First-principles data

Within DFT (r2SCAN), an In atom (bonded to 6 O; 2.63 Å from the defect) at interstitial H (charge -1; as a hydroxyl; nearest metals In at 2.6 Å, In at 2.6 Å, In at 2.8 Å, In at 2.9 Å and In at 3.3 Å) in amorphous indium-gallium oxide (2:1 In:Ga) (remark: such values missed their lab check, which had only other elements; a learned potential made the glass; metals trap two of the electrons, and in HSE06 such forms are almost never as stable as charge +1) is found to have a ¹¹⁵In nuclear quadrupole coupling constant (C_Q) of 235 MHz and an asymmetry parameter of the nuclear quadrupole interaction of 0.89. Within HSE06 on r²SCAN geometries, an In atom (bonded to 6 O; to 5 O without the defect; 3.45 Å from the defect) at an O vacancy with one H 3.8 Å away (charge -1; as H on metal; the missing O was bonded to 3 In; the metals nearest to the vacant site are In at 1.8 Å, In at 1.9 Å, In at 2.2 Å, In at 3.5 Å and In at 3.5 Å) in amorphous In2O3 (remark: such values missed their lab check, which had only other elements; a learned potential made the glass; it may ionize in a larger cell; metals trap two of the electrons, and in HSE06 such forms are almost never as stable as charge +1) is found to have a ¹¹⁵In nuclear quadrupole coupling constant (C_Q) of -241 MHz. Within HSE06 on r²SCAN geometries, an In atom (bonded to 6 O; 4.00 Å from the defect) at an O vacancy (charge +2; the missing O was bonded to 3 In; nearest metals In at 2.0 Å, In at 2.5 Å, In at 3.4 Å, In at 3.5 Å and In at 3.7 Å) in amorphous indium-zinc oxide (2:1 In:Zn) (remark: such values missed their lab check, which had only other elements; a learned potential made the glass; the sign means little, as η is near 1) is found to have a ¹¹⁵In nuclear quadrupole coupling constant (C_Q) of 180 MHz. Within LAK on r²SCAN geometries, an In atom (bonded to 5 O at 2.07 to 2.20 Å) in amorphous In-Zn oxide (In:Zn = 5:1) (defect-free, quenched sample 3) (remark: such values missed their lab check, which had only other elements; a learned potential made the glass; the sign means little, as η is near 1) is found to have a ¹¹⁵In nuclear quadrupole coupling constant (C_Q) of -128 MHz.